First-principles data

Cs4Si4Te3Se7 (P213), temperature: 150
functional: r2SCAN+rVV10
lattice thermal conductivity in its best direction at 150 K by the Boltzmann equation in r2SCAN: 0.22 W/(m K)
mean lattice thermal conductivity with one isotope of each element at 150 K by the Boltzmann equation in r2SCAN: 0.23 W/(m K)
share of the heat-carrying phonons' scattering that is by four-phonon collisions at 150 K by the Boltzmann equation in r2SCAN: 8.0 %
free path beyond which half of the heat is carried at 150 K by the Boltzmann equation in r2SCAN: 13.8 nm
lattice thermal conductivity along a at 150 K by the Boltzmann equation in r2SCAN: 0.22 W/(m K)
lattice thermal conductivity along b at 150 K by the Boltzmann equation in r2SCAN: 0.22 W/(m K)